DFT results

Task: estimate the r²SCAN result for CsCl-type CoTi (wavelength: 633, thickness: 10).
Answer: CIE 1976 colour parameter b* -6, chroma in the L*a*b* color space 6, flat-surface absorptance averaged over the solar spectrum 49 %, visible light transmittance of a film 10 nm thick 21 %, spectral bandwidth of optical hyperbolicity 0.00 eV and difference in %R between polarizations (λ = 633 nm) 0 points